DFT results

Compound & Space group & Case & Method & Result \\
\hline
NpNi2Si2 & I4/mmm & +0.75% biaxial strain in the (110) plane & mBEEF & calculated band gap 0.0 eV \\
CdTiVO4 & Cm & - & DFT (r2SCAN) & density 5.860 g/cm³; mean distance to the nearest neighbour 2.012 Å; lattice constant a 10.62 Å; lattice constant b 3.041 Å; lattice constant c 5.678 Å; β of the conventional cell 121.7 ° \\